Formula	System	Functional	Result
second transition state in the aqueous cleavage of the Si-C bond of SiF3-C2H5 (a cluster model of a low-k film, as made or after a plasma) by HF2⁻	3 further explicit waters, etchant at 1 mol/L, associative path; at this point: Si-F forms and H transfer	B3LYP-D4/C-PCM	interatomic distance r(Si-C) for the bond to the departing group 1.888 Å; modulus of the imaginary frequency ωi 219 cm^-1; bond-forming Si–F distance 2.218 Å; angle of the bond being formed to the leaving-group bond 178 degrees
an intermediate of the gas-phase reaction CoCp(CO)2 + Si(OCH3)(OSiH3)3 → Co(CH3O)(CO)2 + Si(OSiH3)3(cyclo[CHCHCHCHCH])	singlet, with both the old and the new bonds; second reactant: a molecular model of a methoxy group; surface modeled: silica	ωB97X-D3(BJ)	d(Si–C) for the bond formed by the reaction 1.92 Å; Mayer bond order (MBO) of the Si–C bond created during the reaction 0.94
second transition state in the aqueous cleavage of the Si-C bond of Si(OH)2F-CH2SiH3 (a cluster model of SiC or SiCO) by water (helped by ethylenediamine)	3 further explicit waters, etchant at 1 mol/L, associative path; at this point: Si-C breaks and 2 H transfers	B3LYP-D4/C-PCM	interatomic distance r(Si-C) for the bond to the departing group 2.797 Å; modulus of the imaginary frequency ωi 224 cm^-1